DFT results

We ran GGA-PBEsol on TiSiC2 (P63mc) (on the lattice of HfSiC2) (remark: doubtful) and found that its orientationally averaged effective hole mass (harmonic average) is 1.696 m₀. We ran r2SCAN+D3(BJ) on C16H10HgN4O2 (P-1) (at 1 GPa) (remark: doubtful) and found that its orientationally averaged effective hole mass (harmonic average) is 1.502 m₀. When NbO5V (P4/nmm, tetragonal) is calculated with GGA-PBEsol (remark: doubtful), the orientationally averaged effective hole mass (harmonic average) is 2.032 m₀. When SnSiGeO6 (P1) (+2.4% biaxial strain in the (010) plane, other dimensions held) is calculated with r²SCAN (remark: doubtful), the orientationally averaged effective hole mass (harmonic average) is 4.400 m₀. When ordered Mg0.125Zn0.875O (Cm, monoclinic) (+1.6% biaxial strain in the (100) plane) is calculated with mBJ, the orientationally averaged effective hole mass (harmonic average) is 1.226 m₀. When ordered ZnS0.5Se0.5 (Cm, monoclinic) (+1% uniaxial strain along [100], other dimensions held) is calculated with r²SCAN, the orientationally averaged effective hole mass (harmonic average) is 0.427 m₀, the strain energy Es is 0.722 meV per atom and the uniaxial stress (tension positive) is 1.224 GPa. When C8H26Al2N4 (P-1) (+2% biaxial strain in the (001) plane, other dimensions held) is calculated with rVV10 (remark: doubtful), the orientationally averaged effective hole mass (harmonic average) is 3.236 m₀. When ordered Hf0.5Zr0.5S1.75Se0.25 (P3m1, trigonal) (+2% uniaxial strain along [0001]) is calculated with mTASK, the orientationally averaged effective hole mass (harmonic average) is 0.368 m₀. When Al2LaO6Y (Imm2, orthorhombic) (at 12 GPa) is calculated with vdW-DF-cx (remark: doubtful), the orientationally averaged effective hole mass (harmonic average) is 1.033 m₀. When OSe (Ama2, orthorhombic) is calculated with r2SCAN+D4, the orientationally averaged effective hole mass (harmonic average) is 0.628 m₀. When C12H12S4 (P21/c) (at 1 GPa) is calculated with r2SCAN+D3(BJ), the orientationally averaged effective hole mass (harmonic average) is 0.765 m₀. We ran rev-vdW-DF2 on ε-I4Te (remark: doubtful) and found that its orientationally averaged effective hole mass (harmonic average) is 1.645 m₀. When ScOI (Pmmn) is calculated with MVS, the orientationally averaged effective hole mass (harmonic average) is 0.917 m₀. When C2GeN2Se2 (P-1, triclinic) is calculated with mBJ, the orientationally averaged effective hole mass (harmonic average) is 0.896 m₀. When C3H3BrN2O3 (P21/m, monoclinic) (+1% biaxial strain in the (001) plane, other dimensions held) is calculated with DFT-LDA (remark: doubtful), the orientationally averaged effective hole mass (harmonic average) is 2.996 m₀. We ran rVV10 on CH7P7S4 (Pc, monoclinic) and found that its orientationally averaged effective hole mass (harmonic average) is 3.554 m₀, its Voigt–Reuss–Hill shear modulus is 3.84 GPa, its Young's modulus E in the Hill approximation is 10.55 GPa and its ν_VRH is 0.371. We ran GLLB-SC on beta-Li3N (+1.5% shear strain between [11-20] and [1-100]) and found that its orientationally averaged effective hole mass (harmonic average) is 1.302 m₀. We ran GGA-PBEsol on ordered Mg0.75Zn0.25S0.25Te0.75 (R3m, rhombohedral) and found that its orientationally averaged effective hole mass (harmonic average) is 0.390 m₀, its Voigt–Reuss–Hill shear modulus is 14.88 GPa, its Young's modulus E in the Hill approximation is 40.06 GPa, its C11 is 68.03 GPa and its C12 is 36.27 GPa. We ran mBEEF on InS (Pnnm, orthorhombic) (+3% shear strain between [010] and [001]) and found that its orientationally averaged effective hole mass (harmonic average) is 0.596 m₀. When AsNa2S2ScSe2 (P2/m, monoclinic) is calculated with DFT-LDA, the orientationally averaged effective hole mass (harmonic average) is 0.366 m₀. When C6H18N8O6S2 (P-1, triclinic) (-3.6% biaxial strain in the (001) plane) is calculated with rVV10 (remark: doubtful), the orientationally averaged effective hole mass (harmonic average) is 5.569 m₀. We ran r²SCAN on Hf2MoWO10 (Pm) (+1% biaxial strain in the (001) plane, other dimensions held) (remark: doubtful) and found that its orientationally averaged effective hole mass (harmonic average) is 2.867 m₀. We ran r2SCAN+D4 on C11H20N2O3 (P1, triclinic) (at 2 GPa) (remark: doubtful) and found that its orientationally averaged effective hole mass (harmonic average) is 4.312 m₀. We ran GGA-PBEsol on CaO3Zn2 (Immm, orthorhombic) and found that its orientationally averaged effective hole mass (harmonic average) is 1.104 m₀, its Voigt–Reuss–Hill shear modulus is 52.58 GPa, its Young's modulus E in the Hill approximation is 139.6 GPa, its ν_VRH is 0.328 and its longitudinal sound velocity vl (polycrystalline) is 6.212 km s⁻¹.